Sc$_2$Pt$_2$In (space group P4$_2$/mnm, tetragonal) by DFT (PBEsol) → density 10.63 g/cc, Fermi-level density of states 0.59 per eV per atom